Simulation summary

non-SCC DFTB (tight binding) gives SiC (P63/mmc) a relative energy vs. the R3m polymorph of 1118 meV/atom.